Computed values

formula; symmetry; system; theory; remark; result
MgZnSe₂; P4̄m2, No. 115; Cr on the Zn site, alloy with an ordered atomic arrangement; r2SCAN+rVV10; -; "net atomic charge of Cr from Bader analysis, defect charge state +2 1.29 e; net atomic charge of Cr from Bader analysis, defect charge state +1 1.28 e; net atomic charge of Cr from Bader analysis, defect charge state 0 1.13 e; net atomic charge of Cr from Bader analysis, defect charge state -1 0.80 e"
CrF3(01-12) at its fivefold site; -; top Cr atom (originally bonded to 5 F) carrying 1 NMe2 (the surface has 1 F fewer), 1.27 nm² cell; r2SCAN+rVV10; "a ligand is more a radical than an anion; a state may be metastable; another spin state is close in energy; electrons also move or pair; includes a change of distant moments; its electronic state is in doubt"; "q_Bader(Cr) 2.04 e; net Bader charge of all ligands 0.20 e; displacement of the Cr atom away from the surface 0.21 Å; d_min(Cr–surface) 1.89 Å; number of unbroken bonds between the Cr atom and the surface 5"
ceria (CeO2); Fm-3m; Cr on Ce's site; r²SCAN; -; "net atomic charge of Cr from Bader analysis, defect charge state +2 2.26 e; net atomic charge of Cr from Bader analysis, defect charge state 0 2.01 e"
Pb2ZrTiO6; R3m; interstitial Cr; r²SCAN; -; net atomic charge of Cr from Bader analysis, defect charge state 0 1.18 e